## orthorhombic FeNiCuGe [Pmmm]
r2SCAN results
formation enthalpy: -0.02 eV atom⁻¹

## tetragonal RbCu4S3 [P4/mmm]
phonons alone in r²SCAN, at 300 K results
r2SCAN electron mean free path at 300 K: 3.5 nm